Simulation summary

the reaction SiHCl3* → SiCl3* + H* on Si-terminated tetragonal MoSi2(112) precovered with 8.1 Cl per nm², 1.24 nm² cell
functional: harmonic transition-state theory on optB88-vdW//rev-vdW-DF2
remark: the same calculation in rev-vdW-DF2 missed its lab check on clean surfaces' barriers; the layer has a lower arrangement that the search missed; the surface itself rearranges; the layer rearranges into a higher form than its reference, and a lower one may exist; may include a further rebuilding of the surface; may be too fast, as any rise to the separated fragments isn't counted
log10 of the reactive sticking coefficient at 300 °C, neglecting site blocking by the layer: -20.9

reaction Co(tmeda)Cl2* + Si* → Co(tmeda)Cl* + SiCl* on Si-terminated CoSi2(111), tmeda: tetramethylethylenediamine
functional: harmonic transition-state theory on RPBE//rev-vdW-DF2
remark: the barrier may be too low, as DFT didn't follow the whole path; a lower minimum lies just before the saddle
common logarithm of the rate constant of the forward reaction in s⁻¹ per site, at 200 °C and unit coverages: 9.9
common logarithm of the rate constant of the forward reaction in s⁻¹ per site, at 300 °C and unit coverages: 10.1
common logarithm of the rate constant of the forward reaction in s⁻¹ per site, at 400 °C and unit coverages: 10.2

cleavage of the Ge-H bond in Ge(GeH3)3-H (Ge cluster model) by aqueous NH2O⁻, explicit solvation by 3 extra waters, 1 molar etchant, direct channel, not via an adduct
functional: PBE0-D3(BJ)/SMD//B3LYP-D4
remark: this method missed its lab check; the change with temperature is unreliable; ωB97M-V's barriers for Ge and SiGe are far above those from measured etch rates
log10 of the pseudo-first-order Eyring rate constant per bond in s⁻¹ at 80 °C and 1 mol/L etchant: -6.4

Ti2AlN [P63/mmc, no. 194], Cr interstitial migration
functional: r2SCAN
QTAIM (Bader) net atomic charge of Cr at the saddle point: -1.84 e
Cr magnetic moment at the saddle point: 3.06 Bohr magnetons
relaxation volume ΔV_rel at the transition state: 13.8 Å³
shortest Cr-Al interatomic distance at the saddle point: 2.28 Å
shortest Cr-Ti interatomic distance at the saddle point: 2.71 Å

wurtzite GaN [P63mc], Rh on Ga's site, charge +1, spin 1/2, about C1 symmetry, nucleus: Ga with 4 N at 1.93 to 1.97 Å, 3.19 Å from the atom with the most spin
functional: PBEsol on HSE06 geometries
⁶⁹Ga nuclear quadrupole coupling eQV_zz/h: 11.2 MHz
net unpaired spin inside the atomic Voronoi polyhedron: 0.001 electrons

InAs (F-43m) with Sc on 3.12% of the In sites (5.6×10²⁰ cm⁻³), periodic array of neutral dopants, at the undoped r2SCAN+rVV10 lattice, no spin-orbit coupling
functional: LAK on r²SCAN geometries
remark: not checked against measurements
conduction electron group velocity as a fraction of the undoped band's at the filling level for one electron per dopant atom, corrected for folding by the dopant superlattice: 0.85
unfolded CB spectral weight at EF assuming 1 e⁻ per dopant: 81 %
fraction of conduction-band weight on scandium at the level one electron per dopant would fill to: 7.3 %
replaced-atom character of the undoped conduction band at the energy corresponding to a filling of one electron per dopant: 1.9 %

clean Al(111) single-crystal surface, ordered monolayer of the amine C6H7N (R-NH2 → RNH2*, R = phenyl)
functional: r²SCAN+rVV10 on rev-vdW-DF2 geometries
remark: this kind of calculation missed its lab check; at one density or more, not every molecule is bonded to the surface
surface coverage that minimizes the energy per molecule (out of 3.63, 4.15 and 4.84): 4.15 molecules/nm²

clean InP(110) slab, etch step COF2(g) → COF (on 1 P) + F (on 1 In) (COF2 breaking its C-F bond), 1.47 nm² supercell
functional: r²SCAN+rVV10
remark: the saddle covers only a later part of the step
Bader charge of the reacting In at the TS: 1.04 e
Bader charge of the reacting P at the TS: -0.37 e
Bader charge of the reacting C at the TS: 1.58 e
Bader charge of the reacting F at the TS: -0.66 e

the second transition state in the aqueous cleavage of the Si-N bond of Si(NH2)2F-NHSiH3 (a cluster model of silicon nitride) by HF2⁻, 6 further explicit waters, etchant at 1 mol/L, associative path; at this point: Si-O forms
functional: ωB97M-V/SMD//B3LYP-D4
Wiberg bond order between the central Si and the leaving N: 0.69
intrinsic atomic orbital partial charge on the central silicon atom: 1.84 e
partial charge on the leaving nitrogen from intrinsic atomic orbital analysis: -1.21 e
forming-bond Si–O Wiberg index: 0.19

splitting of Co(CO)3(NO)* into co-products Co(CO)2(NO)* and CO* on the (0001) face of cobalt
functional: harmonic transition-state theory on rev-vdW-DF2
remark: this method missed its lab check on barriers; the barrier may be far too high, as the top wasn't joined to the reactant; it probably has a faster way to split; no saddle, as the path falls straight to the products
log10 of the reactive uptake coefficient per gas-surface collision at T = 300 °C: 0.0

Rh_Si defect 3.3 Å beneath the Ni/Si-terminated (010) surface of NiSi, indices refer to a cell with b < a < c
functional: RPBE on rescaled rev-vdW-DF2 geometries
remark: the same calculation in rev-vdW-DF2 missed its lab check on pure metals
ΔE_sub (Rh from Rh(s), Si to Si(s)): 0.85 eV
E_segr from a like site at 5.0 Å depth to this site (negative if exothermic): -0.90 eV

Pt(CH2CHCH2)* + O* → Pt* + CH2CH(CH2)O* on Pt(111)
functional: r²SCAN+rVV10//rev-vdW-DF2
remark: the same calculation in rev-vdW-DF2 missed its lab check; the saddle has no imaginary mode on a rigid slab; the saddle is only one stage's, and another may be higher; the barrier may be too low, as DFT didn't follow the whole path; DFT didn't follow the whole path
E_act vs. separately adsorbed reactants: 2.16 eV

reaction Ti(CH3)2Cp2* → Ti(cyclo[CCHCHCHCH])(CH3)2(Cp)* + H* on Si-terminated C54-TiSi2(111) precovered with 13.2 H per nm², supercell area of 1.82 nm²
functional: r²SCAN+rVV10//rev-vdW-DF2
remark: the same calculation in rev-vdW-DF2 missed its lab check on clean surfaces' barriers; the surface itself rearranges; the layer rearranges into a lower form than its reference; the layer has a lower arrangement that the search missed; counts from the reactant's rearranged layer; the top may be too high, as its layer is in a higher form than the reactant's; the search may have missed a lower arrangement of the layer; may include a further rebuilding of the surface
forward activation barrier from the adsorbed reactant: 1.75 eV

α-quartz silica, Hf_Si-Na_i, charge +1, atom: Na with 6 O at 2.23 to 2.48 Å and 2 Si at 2.81 to 2.87 Å, part of the defect
functional: HSE06 ΔSCF on r²SCAN geometries
remark: such values missed their lab check, which had only other elements
Na 1s core-level binding energy shift relative to interstitial Na in charge state +1: 0.01 eV

monoclinic (P21/c) HfO2 with La on 6.25% of the cation sites and compensating vacancies on 1.56% of the O sites, clamped to the polar phase's (111) plane at +3% biaxial strain, in its own lowest orientation, one quasi-random Hf30La2O63 cell
functional: LDA
remark: not checked against measurements
shortest pseudocubic lattice parameter: 4.950 Å
second-longest pseudocubic lattice parameter: 5.108 Å
longest pseudocubic axis: 5.304 Å

clean Cu(100) single-crystal surface, ordered monolayer of the phosphonic acid C11H26NO3P (R-PO(OH)2 → RPO3H* + ½ H2, R = 11-aminoundecyl), packing density 5.26 molecules/nm², 2 per supercell
functional: optB88-vdW on rev-vdW-DF2 geometries
remark: not checked against measurements; noisy by about 0.05 eV
surface work function prior to functionalisation: 4.83 eV